{"formula": "D022 TaAl3", "sg": "I4/mmm", "xc": "DFT-LDA", "theoretical band gap [eV]": 0.0, "measured": "band gap 0 eV (metallic, no gap)"}
{"formula": "rhombohedral BaHg", "sg": "No. 166", "xc": "PET-OMAD-S (machine-learned potential)", "bulk modulus B [GPa]": 27}